Simulation summary

1. CsPbClF2 [P3m1]: PBEsol formation energy per atom -2.17 eV atom⁻¹
2. alpha-TeO₂ [P4₁2₁2]: r2SCAN+rVV10 formation energy per atom -1.12 eV atom⁻¹ [measured: formation enthalpy -77.3 kcal/mol (298 K)]
3. NaMg2Se2Cl [Pmc21], no spin: r²SCAN formation energy per atom -1.63 eV atom⁻¹
4. rhombohedral Rb₂Cd(SeO₃)₂ [R3̄m]: HSE06 formation energy per atom -1.28 eV atom⁻¹